Calculated properties

transition-state theory on HSE06-D3(BJ)//r²SCAN+rVV10 with a CCSD(T) cluster correction gives the reaction (O)2SiHCl* + H2O → (O)2SiH(OH)* + HCl (co-reactant's ligand exchange; following O-H* + SiHCl3 → O-SiHCl2* + HCl and then O-H* + O-SiHCl2* → (O)2SiHCl* + HCl; the grafted Si is bonded to two O of the surface) on amorphous SiO2 with 4.1 OH per nm² (1.45 nm² cell) (remark: r2SCAN+rVV10 missed its lab check on barriers; one patch of a glass that a learned potential made; the saddle may be that of another motion) a decadic logarithm of the rate of passage over the barrier (s⁻¹ per empty site) starting from gas at 1 Torr and 100 °C of -5.4, a decadic logarithm of the rate of passage over the barrier (s⁻¹ per empty site) starting from gas at 1 Torr and 200 °C of -4.1, a decadic logarithm of the rate of passage over the barrier (s⁻¹ per empty site) starting from gas at 1 Torr and 300 °C of -3.3, a decadic logarithm of the rate of passage over the barrier (s⁻¹ per empty site) starting from gas at 1 Torr and 400 °C of -2.6, a log10 of the first-order rate constant in s⁻¹ for barrier crossing from the adsorbed state at 100 °C of -2.0 and a log10 of the first-order rate constant in s⁻¹ for barrier crossing from the adsorbed state at 200 °C of 0.6.